DFT results

r2SCAN+rVV10 run on a free-standing (011) film of 8 cation layers cut from polar orthorhombic (Pca21) ZrO2, polar axis c, with 1 × (Cl⁻ added on the positive face and H⁺ added on the negative face) per 38 Å² cell (remark: not checked against measurements) finished: ratio of mid-film to bulk polar displacement along the bulk polar direction = 107 %, size of the in-plane polar shift between the cation and anion sublattices in the middle of the film = 0.218 Å, out-of-plane cation displacement relative to the anions at the slab centre (towards the positive face) = 0.218 Å